Computed values

| Crystal | Symmetry | System | Theory | Remark | a<sub>iso</sub>(²⁷Al) [MHz] | ²⁷Al anisotropic hyperfine constant b (A∥ = a + 2b) [MHz] |
|---|---|---|---|---|---|---|
| α-Al2O3 | R-3c | Cr on Al's site, charge -1, spin 2, about C1 symmetry, nucleus: Al with 6 O at 1.86 to 1.99 Å, 3.46 Å from the atom with the most spin | r2SCAN on HSE06 geometries | the isotropic part lacks core polarization | 3.13 | 0.59 |
| wurtzite aluminum nitride | P6<sub>3</sub>mc, #186 | complex of Hf incorporated on the Al sublattice and Ge incorporated on the Al sublattice (HfAl–GeAl), charge +1, spin 1/2, about C1 symmetry, nucleus: Al with 4 N at 1.87 to 1.90 Å, 3.15 Å from the atom with the most spin | PBEsol on HSE06 geometries | this charge is never the stable one; the isotropic part lacks core polarization | 22.4 | 1.41 |
| zircon-type hafnium orthosilicate | - | complex of N incorporated on the O sublattice and Al incorporated on the Si sublattice (NO–AlSi), charge +1, spin 1/2, about C1 symmetry, nucleus: Al with 3 O at 1.69 to 1.71 Å and 1 N at 1.94 Å, part of the defect, 1.94 Å from the atom with the most spin | PBEsol on HSE06 geometries | this charge is never the stable one; the isotropic part lacks core polarization | -17.6 | 0.59 |